DFT results

According to DFT (r2SCAN), Li₂Ba₂ThS₅ [C2/m] has a calculated band gap of 2.3 eV.